DFT results

indium aluminum nitride (InAlN2) (No. 156) | r2SCAN (remark: without LO-TO splitting) | highest Γ-point phonon frequency 726 cm-1
rubidium yttrium sulfide (RbYS2) (No. 194) | PBEsol (remark: without LO-TO splitting) | highest Γ-point phonon frequency 307 cm-1